First-principles data

GGA-PBE gives corundum-type gallium oxide (-1.5% equibiaxial strain in (112̄0)) an energy relative to the unstrained structure of 5.304 meV per atom and a mean biaxial stress (tension positive) of -5.449 GPa.